Simulation summary

PBE0-D3(BJ)//ωB97X-D3(BJ) predicts that the gas-phase dissociative electron attachment e⁻ + AlMe2Cl → AlMe2 + Cl⁻ (remark: not checked against measurements) has a thermodynamic energy threshold E_thr at 0 K of 1.63 eV.

PBE0-D3(BJ)//ωB97X-D3(BJ) predicts that the gas-phase dissociative ionization e⁻ + TaCl4(dmae) → TaCl3(dmae)⁺ + Cl + 2 e⁻ (dmae: 2-dimethylaminoethoxo) (remark: not checked against measurements) has a thermodynamic energy threshold E_thr at 0 K of 9.93 eV.

PBE0-D3(BJ)//ωB97X-D3(BJ) predicts that the SiCl3⁻ + TiCl3 fragmentation channel in DEA to gaseous Ti(SiCl3)Cl3 (remark: not checked against measurements) has a thermodynamic energy threshold E_thr at 0 K of -1.11 eV.

ωB97M-V//ωB97X-D3(BJ) gives dissociative electron attachment to gas-phase NiO yielding O⁻ and Ni (remark: not checked against measurements; unsure, as CCSD(T) disagrees; the double hybrid and the other functionals disagree) a thermodynamic energy threshold E_thr at 0 K of 2.17 eV.

B2GP-PLYP-D3(BJ)//ωB97X-D3(BJ) predicts that the gas-phase ion-pair formation e⁻ + GeH3(SMe) → GeH2(SMe)⁺ + H⁻ + e⁻ (remark: not checked against measurements) has a thermodynamic energy threshold E_thr at 0 K of 9.80 eV.

r2SCAN-D4//ωB97X-D3(BJ) predicts that the NH3⁺ + Rh + 2e⁻ fragmentation channel of gas-phase Rh(NH3) under electron ionization (remark: not checked against measurements; a ground state's spin is unsure; an atom's spin-orbit lowering may be too small) has a thermodynamic energy threshold E_thr at 0 K of 10.72 eV.

r2SCAN-D4//ωB97X-D3(BJ) gives the gas-phase ion-pair formation e⁻ + GeCl2(NMe3) → GeCl(NMe3)⁺ + Cl⁻ + e⁻ (remark: not checked against measurements) a thermodynamic energy threshold E_thr at 0 K of 6.66 eV.

PBE0-D3(BJ)//ωB97X-D3(BJ) gives the reaction LuF2(g) + e⁻ → LuF(g) + F⁻(g) (remark: not checked against measurements) a thermodynamic energy threshold E_thr at 0 K of 2.58 eV.

CCSD(T)//ωB97X-D3(BJ) gives the gas-phase ion-pair formation e⁻ + Pd(allyl)H → PdH⁻ + allyl⁺ + e⁻ (remark: not checked against measurements) a thermodynamic energy threshold E_thr at 0 K of 9.08 eV.

PBE0-D3(BJ)//ωB97X-D3(BJ) predicts that the gas-phase dissociative ionization e⁻ + Mo(CO)2(PH3) → Mo(CO)2⁺ + PH3 + 2 e⁻ (remark: not checked against measurements) has a thermodynamic energy threshold E_thr at 0 K of 9.03 eV.

PBE0-D3(BJ)//ωB97X-D3(BJ) predicts that the gas-phase ion-pair formation e⁻ + TiF4(NHMe2) → TiF3(NHMe2)⁺ + F⁻ + e⁻ (remark: not checked against measurements) has a thermodynamic energy threshold E_thr at 0 K of 8.85 eV.

B2GP-PLYP-D3(BJ)//ωB97X-D3(BJ) predicts that the CF3⁻ + AlH fragmentation channel in DEA to gaseous AlH(CF3) (remark: not checked against measurements) has a thermodynamic energy threshold E_thr at 0 K of 0.22 eV.

ωB97M-V//ωB97X-D3(BJ) gives the gas-phase ion-pair formation e⁻ + Ti(NEtMe)4 → Ti(NEtMe)3⁺ (rearranged) + NEtMe⁻ + e⁻ (remark: not checked against measurements) a thermodynamic energy threshold E_thr at 0 K of 8.09 eV.

r2SCAN-D4//ωB97X-D3(BJ) gives the reaction COBr2(g) + e⁻ → CBr2(g) + O⁻(g) (remark: not checked against measurements) a thermodynamic energy threshold E_thr at 0 K of 5.90 eV.

ωB97M-V//ωB97X-D3(BJ) gives the gas-phase dissociative ionization e⁻ + Y(iPr-fmd) → Y⁺ + iPr-fmd + 2 e⁻ (iPr-fmd: N,N'-diisopropylformamidinato) (remark: not checked against measurements; a ground state's spin is unsure; spin-contaminated) a thermodynamic energy threshold E_thr at 0 K of 10.75 eV.

CCSD(T)//ωB97X-D3(BJ) gives the gas-phase dissociative ionization e⁻ + AlMe3(NCMe) → AlMe2(NCMe) + CH3⁺ + 2 e⁻ (NCMe: acetonitrile) (remark: not checked against measurements) a thermodynamic energy threshold E_thr at 0 K of 13.05 eV.

CCSD(T)//ωB97X-D3(BJ) predicts that dissociative electron capture by gaseous TaF3(NH2) to form the TaF3⁻ anion and neutral NH2 (remark: not checked against measurements) has a thermodynamic energy threshold E_thr at 0 K of 2.84 eV.

PBE0-D3(BJ)//ωB97X-D3(BJ) predicts that the reaction ZrOCl(g) + e⁻ → ZrO(g) + Cl⁻(g) (remark: not checked against measurements; a ground state's spin is unsure) has a thermodynamic energy threshold E_thr at 0 K of 1.37 eV.

B2GP-PLYP-D3(BJ)//ωB97X-D3(BJ) gives the gas-phase ion-pair process e⁻ + SiF2(NH2)2 → SiF2(NH2)⁺ + NH2⁻ + e⁻ (remark: not checked against measurements) a thermodynamic energy threshold E_thr at 0 K of 11.85 eV.

ωB97M-V//ωB97X-D3(BJ) predicts that the gas-phase dissociative electron attachment e⁻ + SiMe(vinyl) → SiMe + C2H3⁻ (remark: not checked against measurements) has a thermodynamic energy threshold E_thr at 0 K of 3.00 eV.

ωB97M-V//ωB97X-D3(BJ) predicts that dissociative electron attachment to gas-phase (AlF3)2 yielding AlF3⁻ and AlF3 (remark: not checked against measurements) has a thermodynamic energy threshold E_thr at 0 K of 1.25 eV.

PBE0-D3(BJ)//ωB97X-D3(BJ) gives dissociative electron capture by gaseous Hf(OH)2 to form the Hf(OH)⁻ anion and neutral OH (remark: not checked against measurements) a thermodynamic energy threshold E_thr at 0 K of 5.37 eV.

r2SCAN-D4//ωB97X-D3(BJ) gives the gas-phase dissociative electron attachment e⁻ + HfCl4(NMe3) → HfCl4⁻ + NMe3 (remark: not checked against measurements) a thermodynamic energy threshold E_thr at 0 K of -0.13 eV.

B2GP-PLYP-D3(BJ)//ωB97X-D3(BJ) predicts that the gas-phase dissociative electron attachment e⁻ + CF2=CH → C2HF⁻ + F (parent molecule: 2,2-difluorovinyl radical) (remark: not checked against measurements) has a thermodynamic energy threshold E_thr at 0 K of 2.89 eV.

ωB97M-V//ωB97X-D3(BJ) predicts that the reaction Nb(O)H(g) + e⁻ → NbH(g) + O⁻(g) (remark: not checked against measurements; unsure, as CCSD(T) disagrees) has a thermodynamic energy threshold E_thr at 0 K of 6.02 eV.

ωB97M-V//ωB97X-D3(BJ) predicts that the gas-phase ion-pair formation e⁻ + AuMe → Au⁻ + CH3⁺ + e⁻ (remark: not checked against measurements) has a thermodynamic energy threshold E_thr at 0 K of 10.37 eV.

PBE0-D3(BJ)//ωB97X-D3(BJ) predicts that the gas-phase dissociative ionization e⁻ + Ta(NEt)Br3 → Ta(NEt)Br2 + Br⁺ + 2 e⁻ (remark: not checked against measurements) has a thermodynamic energy threshold E_thr at 0 K of 16.00 eV.

PBE0-D3(BJ)//ωB97X-D3(BJ) predicts that the H⁻ + WHF4⁺ ion-pair channel of gas-phase WH2F4 under electron impact (remark: not checked against measurements) has a thermodynamic energy threshold E_thr at 0 K of 10.36 eV.

r2SCAN-D4//ωB97X-D3(BJ) gives dissociative electron ionisation of an isolated RhS2 molecule giving neutral RhS, S⁺ and 2 outgoing electrons (remark: not checked against measurements; a ground state's spin is unsure; a species has a lower, rearranged form) a thermodynamic energy threshold E_thr at 0 K of 14.14 eV.

PBE0-D3(BJ)//ωB97X-D3(BJ) predicts that the gas-phase ion-pair process e⁻ + Ir(O2CH)3 → Ir(O2CH)2⁺ + O2CH⁻ + e⁻ (remark: not checked against measurements) has a thermodynamic energy threshold E_thr at 0 K of 8.49 eV.

r2SCAN-D4//ωB97X-D3(BJ) predicts that the gas-phase dissociative ionization e⁻ + SiMe3(acac) → SiMe2(acac)⁺ + CH3 + 2 e⁻ (acac: acetylacetonato) (remark: not checked against measurements) has a thermodynamic energy threshold E_thr at 0 K of 7.03 eV.

PBE0-D3(BJ)//ωB97X-D3(BJ) gives the gas-phase ion-pair process e⁻ + Cu(NH2)2 → Cu(NH2)⁺ + NH2⁻ + e⁻ (remark: not checked against measurements; the double hybrid and the other functionals disagree) a thermodynamic energy threshold E_thr at 0 K of 10.11 eV.